r2SCAN+rVV10 gives the reaction Y-O-H* + HfCl4 → Y-O-HfCl3* + HCl (next cycle's ligand exchange; following O-H* + YCp3 → O-Y(C5H5)2* + CpH and then O-Y(C5H5)2* + H2O → O-Y(C5H5)(OH)* + CpH and then O-Y(C5H5)(OH)* + H2O → O-Y(OH)2* + CpH; the grafted Y is bonded to three O and one OH of the surface) on hydroxylated α-cristobalite SiO₂(101) with 4.9 single silanols per nm² (in-plane supercell area 1.63 nm²) (remark: not checked against measurements; a surface group had already gained or lost an atom, unlike in the equation; the starting fragment isn't quite the equation's) a ΔE_ads before reaction (negative if bound) of -2.61 eV, a reaction energy from separated reactants to separated products of -0.65 eV, an energy of reaction from isolated reactants to isolated products, at the best site identified of -0.76 eV, a ΔE_rxn from the separated reactants to the adsorbed products, prior to desorption of -1.29 eV and an E_des of the gaseous product of 0.64 eV. r2SCAN with semicore states gives an O atom (bonded to 2 In and 2 Zn at 1.94 to 2.17 Å) in glassy InGaZnO₄ (defect-free, melt-quenched sample 1) (remark: such values missed their lab check; a learned potential made the glass) a nuclear quadrupole coupling constant C_Q of ¹⁷O of 1.78 MHz.